Calculated properties

formula  system  functional  remark  result
amorphous Al2O3 with 7.2 OH per nm²  reaction Mo(CO)6 → Mo(CO)5* + CO at a full inhibitor layer of hexanethiol (bound by HexSH + OH* → C6H13S* + H2O; 4.5 per nm²), less one molecule per cell,, 1.11 nm² cell  ωB97M-V//r2SCAN+rVV10  not checked against measurements; from a constrained structure, not a true saddle; one patch of a glass that a learned potential made; the slab has a lower form  TS energy relative to separated reactants 1.98 eV; activation barrier relative to the adsorbed state 2.57 eV
clean (111) surface of copper  reaction Ru(EtCp)2 → Ru(EtCp)* + EtCp* (Ru(EtCp)2 = bis(ethylcyclopentadienyl)ruthenium) at a full inhibitor layer of CF3COOH (bound by CF3COOH → C2O2F3* + ½ H2; 6.1 per nm²), less one molecule per cell,, surface cell area 1.48 nm²  r2SCAN+rVV10  not checked against measurements; a surface atom is drawn up, over an unknown barrier; from a constrained structure, not a true saddle; the inhibitors move aside, over an unknown barrier  TS energy relative to separated reactants 3.57 eV; change in transition-state energy on inhibition, inhibited minus uninhibited, most favourable site on each surface 3.70 eV
clean (0001) surface of ruthenium  reaction Ti(NMe2)4 → C8H23N4Ti* + H* (by C-H scission; Ti(NMe2)4 = tetrakis(dimethylamido)titanium) at a full inhibitor layer of bis(dimethylamino)dimethylsilane (bound by SiMe2(NMe2)2 → SiC6H17N2* + ½ H2; 1.9 per nm²), surface cell area 1.57 nm²  optB88-vdW//r2SCAN+rVV10  not checked against measurements; the inhibitors move aside, over an unknown barrier  TS energy relative to separated reactants 0.52 eV; activation barrier relative to the adsorbed state 1.36 eV; change in transition-state energy on inhibition, inhibited minus uninhibited, most favourable site on each surface 3.05 eV; ΔE_rxn (separated reactants → adsorbed products) 0.12 eV
amorphous SiO2 with 4.1 OH per nm²  reaction O-H* + MoF6 → O-MoF5* + HF at a full inhibitor layer of trimethoxy(propyl)silane (bound by Si(nPr)(OMe)3 + H* → SiC5H13O2* + CH4O; 2.8 per nm²), less one molecule per cell,, 1.45 nm² cell  r2SCAN+rVV10  not checked against measurements; one patch of a glass that a learned potential made; the slab has a lower form  TS energy relative to separated reactants 0.36 eV; activation barrier relative to the adsorbed state 0.93 eV; ΔE_rxn (separated reactants → adsorbed products) -0.10 eV; ΔE_rxn (separated reactants → separated products) -0.12 eV
a-Si3N4 surface bearing 4.3 NH2 groups and 4.3 NH groups per nm²  reaction N-H* + Ru(EtCp)2 → N-Ru(EtCp)* + EtCpH (Ru(EtCp)2 = bis(ethylcyclopentadienyl)ruthenium), surface cell area 1.16 nm²  ωB97M-V//r2SCAN+rVV10  r2SCAN+rVV10 missed its lab check on barriers; a higher saddle may lie on the way; a lower path may exist; its edge-sharing tetrahedra may be unusually reactive; one patch of a glass that a learned potential made; the slab has a lower form  TS energy relative to separated reactants 1.99 eV
bare W(110)  reaction AlCl3 → AlCl2* + Cl* at a full inhibitor layer of butanethiol (bound by BuSH → C4H9* + S* + ½ H2; 2.7 per nm²), 1.48 nm² cell  optB88-vdW//r2SCAN+rVV10  not checked against measurements; an unconfirmed saddle; the inhibitors move aside, over an unknown barrier  TS energy relative to separated reactants -1.49 eV; activation barrier relative to the adsorbed state 0.32 eV
a-HfO2 slab with 6.7 surface OH per nm²  reaction O-H* + Hf(MeCp)2Me(OMe) → O-Hf(MeCp)2(OMe)* + CH4 (Hf(MeCp)2Me(OMe) = methoxo(methyl)bis(methylcyclopentadienyl)hafnium) at a full inhibitor layer of acetylacetone (enol) (bound by Hacac + OH* → C5H7O2* + H2O; 3.3 per nm²), surface cell area 1.19 nm²  optB88-vdW//r2SCAN+rVV10  not checked against measurements; a higher saddle may lie on the way; a spectator ligand has slipped on or left its metal; a surface atom is drawn up, over an unknown barrier; an unconfirmed saddle; one patch of a glass that a learned potential made  TS energy relative to separated reactants 1.63 eV; activation barrier relative to the adsorbed state 2.64 eV; change in transition-state energy on inhibition, inhibited minus uninhibited, most favourable site on each surface 2.28 eV
borosilicate glass (Si30B8O72 model, Si:B = 15:4)  reaction B-O + H2O → B-OH + H-O of one molecule with one B-O bond, for cleavage of one typical 1.37 Å bond between the B under attack (bound to 3 O) and the departing O (bound to 1 B and 1 Si, bond angle 130°)  r2SCAN+rVV10  barely checked against measurements; the glass is a bond-switching model; probably about 0.2 eV too low, to judge by coupled cluster on molecules  transition state energy ETS (referenced to the free gas and pristine glass) 0.79 eV
clean (110) surface of molybdenum  reaction MoCl5 → MoCl4* + Cl* at a full inhibitor layer of acetone (bound by acetone → C3H5O* + ½ H2; 4.6 per nm²), surface cell area 1.54 nm²  optB88-vdW//r2SCAN+rVV10  not checked against measurements; from a constrained structure, not a true saddle; the inhibitors move aside, over an unknown barrier  TS energy relative to separated reactants -1.22 eV
clean C54-TiSi2(001)  reaction HfCl4 → HfCl3* + Cl* at a full inhibitor layer of pyridine (bound by pyridine → C5H4N* + H*; 3.8 per nm²), less one molecule per cell,, surface cell area 1.57 nm²  optB88-vdW//r2SCAN+rVV10  not checked against measurements; a higher saddle may lie on the way; the slab has a lower form  TS energy relative to separated reactants -0.46 eV; activation barrier relative to the adsorbed state 0.65 eV; change in transition-state energy on inhibition, inhibited minus uninhibited, most favourable site on each surface 2.75 eV
a-TiO2 slab with 4.1 surface OH per nm²  reaction O-[C4H12NSi]* + Ti(NMe2)4 → O-Ti(NMe2)3* + [C4H12NSi]NMe2* (Ti(NMe2)4 = tetrakis(dimethylamido)titanium) at a full inhibitor layer of bis(dimethylamino)dimethylsilane (bound by SiMe2(NMe2)2 + H* → SiC4H12N* + C2H7N; 2.0 per nm²), surface cell area 1.46 nm²  rev-vdW-DF2//r2SCAN+rVV10  not checked against measurements; from a constrained structure, not a true saddle; one patch of a glass that a learned potential made; the true top may be higher  TS energy relative to separated reactants 0.61 eV; activation barrier relative to the adsorbed state 1.38 eV
SiO2 (amorphous, Si:OH = 6:1, model formula Si36O75H6)  reaction Si-OH + H2 → Si-H + H2O of one molecule with one Si-OH bond, attack on the Si of one SiO4 unit, at a 1.6 Å bond selected for a low-lying product, leaving O attached to 1 H and 1 Si at an angle of 118°  r2SCAN on r2SCAN+rVV10 geometries  barely checked against measurements; the glass is a bond-switching model; probably about 0.2 eV too low, to judge by coupled cluster on molecules; the highest of 2 saddles  transition state energy ETS (referenced to the free gas and pristine glass) 2.47 eV; energy barrier relative to the most stable pre-reaction complex at the bond 2.51 eV
CH2-bridged OSG (SiCOH) with CH2 at 25% of the bridging sites (modeled as Si32C16O48H32)  reaction Si-O + H2O → Si-OH + H-O of one molecule with one Si-O bond, scission of one 1.63 Å bond chosen for its low-lying transition state, with 3 O and 1 C around the attacked silicon and 2 Si subtending 138° at the leaving oxygen  PBE0-D3(BJ) on r2SCAN+rVV10 geometries  barely checked against measurements; the glass is a bond-switching model; probably about 0.2 eV too low, to judge by coupled cluster on molecules; the highest of 2 saddles  transition state energy ETS (referenced to the free gas and pristine glass) 0.82 eV; energy barrier relative to the most stable pre-reaction complex at the bond 1.32 eV